DFT results

According to r²SCAN+rVV10, orthorhombic NaSn$_3$Te$_4$ in No. 65 has a bulk modulus B of 42 GPa.